Simulation summary

Formula	Case	Functional	Remark	Intensity-weighted centroid of the harmonic frequencies [1/cm]
otherwise H-covered Si(001)-2×1	band of the antisymmetric Si-H stretch of SiH3 bonded to Si (2 modes per cell) at the reacting site after the step Si2H6(g) → Si2H5* + H* (at the two atoms of one dimer (bare Si and bare Si)), 2.4 nm² cell	rev-vdW-DF2	the product may have lower forms	2148